Calculated properties

m-HfO₂, C at an interstitial site (Cᵢ), spin state with total moment 1 μB for defect charge +3 and 0 μB for defect charge +2, metastable form of the defect at charge +2 by HSE06 hybrid DFT (remark: one charge is never the lowest (negative U)) -> mass-weighted displacement ΔQ between the charge states (+3/+2) 3.28 amu^½ Å, largest displacement of an atom between the charge states (+3/+2) 0.31 Å
Si, monovacancy (V_Si), spin state with total moment 1 μB for defect charge +1 and 0 μB for defect charge 0 by DD-r2SCAN (remark: the spin is unsure; may be wrong, to judge by measurements) -> mass-weighted displacement ΔQ between the charge states (+1/0) 5.37 amu^½ Å, largest displacement of an atom between the charge states (+1/0) 0.39 Å
beta-Si3N4 (P63/m), Ir on Si's site, net spin 1 μB at charge -4 and 0 μB at charge -5 by HISS (remark: an unsure charge correction) -> mass-weighted displacement ΔQ between the charge states (-4/-5) 1.92 amu^½ Å, largest displacement of an atom between the charge states (-4/-5) 0.12 Å
4H-SiC (P63mc), B on C's site, on the quasi-cubic site of C, net spin 1 μB at charge 0 and 0 μB at charge -1 by r2SCAN meta-GGA -> mass-weighted displacement ΔQ between the charge states (0/-1) 0.69 amu^½ Å, largest displacement of an atom between the charge states (0/-1) 0.06 Å
α-quartz SiO2 (P3221), Ir on Si's site, net spin 2 μB at charge +1 and 3 μB at charge 0, in a metastable form at charge +1 by DD-r2SCAN -> mass-weighted displacement ΔQ between the charge states (+1/0) 4.31 amu^½ Å, largest displacement of an atom between the charge states (+1/0) 0.33 Å